We ran DFT-HSE06 on interstitial H near the interface of amorphous Al2O3 on β-Ga2O3(-201) (0.0 Å into the β-Ga2O3 from interface 2, bonded to 1 O at charge +1, bonded to 1 Ga at charge -1) (remark: one site in one model; its depth differs with its charge; this method missed its lab check) and found that its (+1/-1) defect level above E_V of β-Ga2O3 is 4.04 eV, its transition level below conduction band of β-Ga2O3 (+1/-1) is 0.15 eV, its E(+1/-1) − E_V, with E_V of amorphous Al2O3 is 3.33 eV and its depth of the (+1/-1) defect level below the conduction band edge of amorphous Al2O3 is 2.10 eV. When an O vacancy defect near the interface of an amorphous SiO2 film with a β-Ga2O3(-201) substrate (1.4 Å into the amorphous SiO2 from interface 1, at a site bonded to 2 Si) is calculated with HISS (remark: one site in one model; a metastable level in HSE06; not converged with the cell's size; the same calculation in HSE06 missed its lab check), the (+2/+1) defect level above E_V of β-Ga2O3 is 4.81 eV.